Computed values

Within PBEsol, O2Sn in P3_121 is found to have a relative energy vs. the P6222 polymorph of -87.86 meV per atom.